Formula; Space group; Case; Functional; Remark; Result
Ag6InGa8; R-3; neutral Ga vacancy (9-fold site), 30-atom supercell, referenced to the pure elements; vdW-DF-cx; doubtful: it includes the strain energy of another functional's geometry; formation enthalpy 0.49 eV
HfSi3O8; Immm; -; r²SCAN+rVV10; doubtful: it includes the strain energy of another functional's geometry; ΔEf -3.06 eV atom⁻¹
IrCo6Pt; P-6m2; neutral N interstitial, supercell of 24 atoms; r2SCAN; -; "near-Fermi-level density of states (DOS, window half-width ≈ 0.4 eV) 0.752 states/eV per atom; spin polarization ratio near the Fermi energy -55.39 %; maximum local spin moment 2.026 Bohr magnetons"
TaNb4Ge3; I4/mcm; -; BEEF-vdW; doubtful: it includes the strain energy of another functional's geometry; ΔEf -0.44 eV atom⁻¹
CaZrP; P4/nmm; -; LDA; doubtful: it includes the strain energy of another functional's geometry; ΔEf -1.02 eV atom⁻¹
Ta2Nb2CrN5(110) surface; I4mm; film thickness 6.5 Å; BEEF-vdW; not the ground state; net magnetization 0.30 μ_B/atom
Fe3Co2PtNi6; Pm; -; MACE-MPA-0 (machine-learned potential); -; ΔEf -0.05 eV atom⁻¹
MgHfNiZn(110) surface; F-43m; film thickness 8.9 Å; r²SCAN+rVV10; -; surface energy 1.81 J m-2
AlP3; -; (10-11) film, about 10 Å thick, with Ga for the outermost Al; PBEsol; -; near-Fermi-level density of states (DOS, window half-width ≈ 0.2 eV) 0.076 states/eV per atom
Sr2Pt2Pd2P3(100) surface; I-4m2; film thickness 8.3 Å; PBEsol; -; surface energy 1.29 J m-2
CdCl2-type CoCl2; -; sheet, thickness of 3 layers; r²SCAN+rVV10; -; VBM depth below vacuum 6.90 eV
HfCoSi; P4/nmm; Ni at the Co position, 1 in every 8 substituted; HSE06; doubtful: it includes the strain energy of another functional's geometry; substitution energy -0.40 eV